DFT results

According to r2SCAN meta-GGA, tetragonal CaMg4Y5 (P4/mmm) has a nearest neighbours (Y–Mg) of 3.27 Å and a nearest neighbours (Ca–Ca) of 3.80 Å.
According to r2SCAN meta-GGA, monoclinic ordered PdSn0.5Si0.5 (P21/m) has an elastic constant (C11) of 181 GPa, an elastic constant (C12) of 113 GPa, an elastic constant (C13) of 98.8 GPa, an elastic constant (C22) of 141 GPa, an elastic constant (C23) of 106 GPa and an elastic constant (C33) of 143 GPa.
At the r2SCAN meta-GGA level, tetragonal DyFe2Si2 (I4/mmm) shows a mean Bader charge (Dy) of 1.57 e, a mean Bader charge (Fe) of 0.05 e and a mean Bader charge (Si) of -0.83 e.
According to r2SCAN+U, monoclinic MgMn6O12 (Cc) has an elastic constant (C44) of 101 GPa, an elastic constant (C55) of 82.6 GPa, an elastic constant (C66) of 65.4 GPa, an elastic constant (C15) of 31.4 GPa, an elastic constant (C25) of 12.7 GPa and an elastic constant (C35) of 59.0 GPa.
According to r2SCAN shifted to the HSE06 gap, monoclinic CdNp3O12Rb2 (C2/c) has a refractive index at 589 nm (nearly perpendicular to the bc plane) of 1.98, a refractive index at 589 nm (at 3° from c) of 2.04 and a refractive index at 589 nm (along b) of 2.05.
According to r2SCAN meta-GGA, rhombohedral Ni4Sb2Sr (R-3m) has a states at Fermi level with spin-orbit coupling of 0.51 per eV per atom.
At the r2SCAN meta-GGA level, monoclinic Sc2Zr (C2/m) shows a mean Bader charge (Sc) of 0.78 e and a mean Bader charge (Zr) of -1.56 e.
According to r2SCAN meta-GGA, Sc2Rh3In (P4/mmm) has a colour CIELAB (L*) of 72, a colour CIELAB (a*) of 3, a colour CIELAB (b*) of 12 and a colour CIELAB (C*) of 12.
According to r2SCAN meta-GGA, rhombohedral AuY3Zn8 (R3m) has a plasma frequency of 3.20 eV, a rms Fermi velocity of 3.96 ×10⁵ m/s, a resistivity times mean free path of 20.3 ×10⁻¹⁶ Ω m², a lowest plasma frequency of 2.89 eV, a highest plasma frequency of 3.35 eV and a resistivity times mean free path along best axis of 18.2 ×10⁻¹⁶ Ω m².
At the r2SCAN+rVV10 level, orthorhombic AuBr2K5O2 (Pbam) shows a hole mass (along c) of 4.2 m_e, a hole mass (along a) of 5.2 m_e and a hole mass (along b) of 15 m_e.
At the r2SCAN meta-GGA level, monoclinic Bi2Ge2O7 (C2/m) shows an electron mass (at 19° from a) of 0.40 m_e, an electron mass (along b) of 0.50 m_e and an electron mass (at 19° from the normal to the ab plane) of 0.89 m_e.
At the r2SCAN meta-GGA level, hexagonal In2RhY6 (P-62m) shows a magnetisation of 0.12 T and a spin polarisation at Fermi level of 47 %.